Computed values

With r2SCAN, we obtain for Ca5VO6 [C2/m] a bulk modulus B of 125 GPa.

Calculations on CaZnF4 [I41/a] with r²SCAN+rVV10 yield a net spin moment of 0.00 μB per atom.

With r²SCAN+D4, we obtain for Y3N2 [R-3m] a bulk modulus B of 102 GPa.

With r2SCAN, we obtain for SrSiF6 (strontium hexafluorosilicate) [R-3] a net spin moment of 0.00 μB per atom.

With r2SCAN, we obtain for ordered InAs0.75P0.25 (100) [P-43m] (remark: on (100), C next to In, H to In and P) an activation barrier Ea for CH4(ads) dissociation calculated with the r2SCAN functional of 1.91 eV, a ΔE‡_diss from CH4(g) (r²SCAN) of 1.786 eV and a TS energy for CH4 bond scission calculated with the r2SCAN meta-GGA of 1.79 eV.

Calculations on SrRh4Ge6 (110) [I-42m] with r2SCAN yield a r²SCAN adsorption energy E_ads of molecularly adsorbed H2O of -0.73 eV.

With r2SCAN, we obtain for Ti3Se [Cmcm] a volume of 16.3 Å3/atom.

With r2SCAN, we obtain for TlCuTe2 (110) [I-42d] (remark: on (110), next to Te) a ΔE‡_diss from H2(g) (r²SCAN) of 1.078 eV, a TS energy for H2 bond scission calculated with the r2SCAN meta-GGA of 1.08 eV and an EFS(H2 dissociation, adjacent fragments, r²SCAN) of 0.21 eV.

Calculations on TbY2Ni [Pnma] with r2SCAN (remark: 4f moments left out) yield a highest magnetic moment on any atom of 0.07 μB, a magnetization of 0.08 T, a magnitude of the spin polarisation of the Fermi-level density of states of 3 % and an energy of the lowest non-ferromagnetic order relative to the ferromagnetic state of 5 meV per magnetic atom.

Calculations on MgMo2O7 [P21/c] with HSE06 yield a computed minimum direct band gap of 5.31 eV, a bandgap calculated with spin–orbit coupling (SOC) of 5.31 eV, a mass per unit volume of 3.35 g/cm^3 and an energy relative to competing phases of 8 meV atom⁻¹.

Calculations on Ag2CoO5 (010) [C2/c] with r2SCAN yield a surface formation energy of 0.46 J m⁻².

With the study of a defect in HSE06 (with r²SCAN's lattice and size correction), we obtain for a germanium atom occupying a bismuth lattice site in Bi2O2Se (bismuth oxyselenide) [I4/mmm] an EC − ED (HSE06) of 0.29 eV, an acceptor transition level of the defect above the valence band maximum (HSE06) of 0.80 eV and a depth of the deepest CTL from the closest band edge (HSE06 hybrid functional) of 0.29 eV.